Computed values

compound	case	functional	remark	ΔEST (singlet minus triplet) [kJ/mol]
gaseous Ru(CH3C(O)CHC(CH2)O)(acac)2	acac: acetylacetonate	PBE0-D3(BJ)//ωB97X-D3(BJ)	the singlet is spin-contaminated, so the true gap may be twice this	4.4
gaseous PtF4I2	-	PBE0-D3(BJ)//ωB97X-D3(BJ)	the singlet is spin-contaminated, so the true gap may be twice this; strong spin-orbit coupling is left out	5.8
gaseous Mo(OH)3Cl	-	r2SCAN-D4//ωB97X-D3(BJ)	the singlet is spin-contaminated, so the true gap may be twice this	45.2
gaseous Ni(Me-amd)(SiH3)	Me-amd: N,N'-dimethylacetamidinate	PW6B95-D3(BJ)//ωB97X-D3(BJ)	the singlet is spin-contaminated, so the true gap may be twice this	21.7